First-principles data

mBEEF run on La6Sn2NO (Fm-3m), As substituting for N, 1 in 4 finished: density of states within about 0.4 eV of the Fermi energy = 0.836 states/eV per atom
PBEsol run on HgIn4SeTe2 (P2/m), neutral vacancy on the In sublattice (next to 1 Hg, 2 Se and 3 Te), cell size N_atoms = 32 finished: density of states within about 0.4 eV of the Fermi energy = 0.379 states/eV per atom
HSE06 run on ζ′-SnAu5, substitutional In impurity at the Sn site, 1 out of 4 finished: density of states within about 0.4 eV of the Fermi energy = 0.237 states/eV per atom
HSE06 run on Zn2Ca2Sr (C2/m), substitutional Na impurity at the Sr site, 1 out of 5 finished: density of states within about 0.4 eV of the Fermi energy = 0.686 states/eV per atom
PBEsol run on Fe3Ru3V2 (R3m), substitutional Cr impurity at the vanadium site (14-fold site), 1 out of 8 (remark: doubtful) finished: density of states within about 0.4 eV of the Fermi energy = 0.882 states/eV per atom, spin polarisation in the vicinity of the Fermi level = -10.48 %, total magnetic moment per cell = 34.37 Bohr magnetons, largest atomic spin magnetic moment = 2.873 Bohr magnetons
EV93 run on Sn4AgPd15 (P4/mmm), neutral vacancy on the Pd sublattice (site 4 of 6), cell size N_atoms = 40 finished: density of states within about 0.4 eV of the Fermi energy = 0.638 states/eV per atom
rVV10 run on HfZrTaS6 (P312), neutral Zr interstitial, 27-atom cell finished: density of states within about 0.4 eV of the Fermi energy = 0.438 states/eV per atom
LDA run on SnGeCSi5 (P222) finished: density of states within about 0.4 eV of the Fermi energy = 0.213 states/eV per atom